| Crystal | Space group | Theory | Closest Tl–F contact distance [Å] | Closest Tl–Br contact distance [Å] |
|---|---|---|---|---|
| TlBrF | Pm | r2SCAN+rVV10 | 2.13 | 2.60 |